Computed values

Calculations on Fe13Si2 (space group P-1) with r²SCAN yield a free-carrier plasma frequency of 4.28 eV, an rms electron group velocity at E$_F$ of 4.20 ×10⁵ m/s, a ρ·λ of 13.4 ×10⁻¹⁶ Ω m², a minimum unscreened plasma frequency of 4.15 eV, a maximum plasma frequency of 4.38 eV and a ρ$_{0λ}$ along the best axis of 12.8 ×10⁻¹⁶ Ω m².

Calculations on Nb$_2$Te$_2$S (space group P2$_1$/m) with HSE06 yield a calculated SOC-corrected band gap of 0.00 eV.

With r²SCAN, we obtain for La2AuSi (space group P21/m) a ⟨ε$_2$^inter⟩ (800–2500 nm) of 24.

With r²SCAN, we obtain for Sc$_4$AsS$_3$ (space group Cmmm) an interband ε$_2$ at 0.5 eV of 16, an interband ε$_2$ at 0.75 eV of 4.5, an interband ε$_2$ at 1 eV of 2.4, an interband ε$_2$ at 1.25 eV of 1.9, an interband ε$_2$ at 1.5 eV of 1.8 and an interband ε$_2$ at 2 eV of 2.2.

Calculations on Rb$_2$Na$_2$PuSe$_4$ (space group C2/m) with r²SCAN+rVV10 yield an absolute value of the spin moment μ$_S$ at the Pu site (SOC included) of 4.04 μB.

With r²SCAN+rVV10 shifted to the HSE06 gap, we obtain for tetragonal potassium hexachlorostannate a static refractive index n(0) of 1.74, a high-frequency dielectric constant of 3.02, a n(589 nm) of 1.77, a double refraction at long wavelengths of 0.005, a Δn at 589 nm of 0.006 and a V-number of 34. As measured, K2SnCl6 (Fm-3m) has a refractive index of 1.6717 (single crystal, at 486.1 nm).

Calculations on 99Ru Mössbauer spectroscopy of Ta$_3$Ru$_2$Pt (space group Cmmm) with r²SCAN yield an average Mössbauer isomer shift (IS) referenced to ruthenium metal of 0.02 mm/s.

With r²SCAN+rVV10 shifted to the HSE06 gap, we obtain for SrGeSe$_2$ (space group Pmc2$_1$) an index of refraction for a-polarized light (589 nm) of 3.82, a b-axis refractive index at 589 nm of 3.06 and a refractive index n$_c$ at 589 nm of 3.06.

Calculations on CaY$_2$Te$_4$ (space group Imma) with r²SCAN+rVV10 yield a C$_{44}$ of 19.2 GPa, a C$_{55}$ of 19.7 GPa and a C$_{66}$ of 32.7 GPa.

Calculations on VFe$_4$Ir$_{15}$ (space group P4/mmm) with r²SCAN yield a V 3d projected DOS at the Fermi level (states/eV per V atom) of 0.80, a Fe 3d projected DOS at the Fermi level (states/eV per Fe atom) of 0.57 and an Ir 5d projected DOS at the Fermi level (states/eV per Ir atom) of 0.82.

Calculations on Ca$_3$Ce$_2$ZrP$_6$ (space group C2/m) with r²SCAN + SOC yield a valence-band spin splitting of 0.00 meV, a spin-splitting coefficient α$_{VB}$ of 0.00 eV Å, a spin splitting of the conduction band of 0.00 meV and a conduction band spin splitting parameter α$_c$ of 0.00 eV Å.

Calculations on SnNbCl$_6$ (space group C2/m) with r²SCAN+rVV10 shifted to the HSE06 gap yield a static refractive index n(0) of 2.39, a high-frequency dielectric constant of 5.71, a n(589 nm) of 1.96, a double refraction at long wavelengths of 0.789, a Δn at 589 nm of 0.432 and a direct absorption onset at α = 1 μm⁻¹ of 1.26 eV.

With r²SCAN+rVV10, we obtain for Bi$_3$S$_4$ (space group C2/m) a bare Drude plasma energy of 2.72 eV, a smallest principal Drude plasma energy ħω_p of 1.38 eV, a lowest volume plasmon energy E$_p$ of 17.08 eV, a solar absorptivity of the opaque material of 61 %, a VLT (10 nm film) of 40 % and a hyperbolic bandwidth of 0.15 eV.

Calculations on NiPt$_3$Te$_8$ (space group C2/m) with r²SCAN+rVV10 yield a free-carrier plasma frequency of 3.62 eV, an rms electron group velocity at E$_F$ of 5.85 ×10⁵ m/s, a ρ·λ of 24.6 ×10⁻¹⁶ Ω m², a minimum unscreened plasma frequency of 3.35 eV, a maximum plasma frequency of 3.77 eV and a ρ$_{0λ}$ along the best axis of 22.8 ×10⁻¹⁶ Ω m².

With r²SCAN+U+rVV10 shifted to the HSE06 gap, we obtain for Ba$_2$VBr$_6$ (space group P2$_1$/c) a direct absorption onset at α = 1 μm⁻¹ of 5.12 eV, a calculated absorption onset relative to the band gap of 0.85 eV, a direct absorption onset at α = 10 μm⁻¹ of 5.94 eV, a direct contribution to the absorption coefficient at 589 nm of 0.00 per μm and an ideal solar cell efficiency η (thickness L = 0.5 μm, direct absorption) of 0.0 %.

Calculations on ordered Na$_{1.5}$Li$_{1.5}$VF$_6$ (space group R$\bar{3}$c) with r²SCAN+U yield a shear modulus of 24.2 GPa, an E of 62.1 GPa, a Poisson's ratio of 0.28, a ρ of 2.98 g/cc, a modulus of hydrostatic compression of 47.9 GPa and a universal anisotropic index of 0.00. In the lab, Na1.5Li1.5VF6 (garnet, Ia-3d) shows a density of 2.93 g/cm³ (powder, experimental density, not X-ray).